DFT-PBEsol run on TiMoCu (space group P4/nmm), (100) surface, 4.7 Å film finished: density of states within about 0.2 eV of the Fermi energy = 1.027 states/eV per atom